First-principles data

* hcp Ru(0001) / ~10 Å melt-quenched W₂C / hcp Ru(0001) junction, lowest-energy of 3 small samples, layers listed bottom to top, close-packed rows parallel: RPBE (remark: the same calculation in r2SCAN missed its lab check; a learned potential made the glass; the film has reacted with the leads) lowest unrelaxed work of separation among the cuts 4.57 J m-2, relaxed work of separation at the weakest rigid cut 3.99 J m-2, unrelaxed work of separation of the lower Ru/W₂C interface 4.62 J m-2, rigid work of adhesion of the W₂C/top Ru interface 4.91 J m-2